Nd2Ti2O7 [I-42d] was studied in r2SCAN meta-GGA, where its heat of formation equals -3.55 eV per atom. BaSrPd [P213] was studied in r2SCAN+rVV10, where its heat of formation equals -0.39 eV per atom. Zr2NbIn [P4/mmm] was studied in r2SCAN+rVV10, where its heat of formation equals -0.20 eV per atom. Within r2SCAN+rVV10, Ge2PoI2 [R3m] is found to have a heat of formation of -0.11 eV per atom. Within DFT (PBEsol), Ca2Al3Si [R-3m] is found to have a heat of formation of -0.37 eV per atom. Within HSE06 hybrid DFT, CaMg2As2 [P-3m1] is found to have a heat of formation of -1.07 eV per atom. LiBeCl3 [C2/m] was studied in r2SCAN+rVV10, where its heat of formation equals -1.85 eV per atom. Li2CuGe2 [I41/amd] was studied in r2SCAN meta-GGA, where its heat of formation equals -0.29 eV per atom.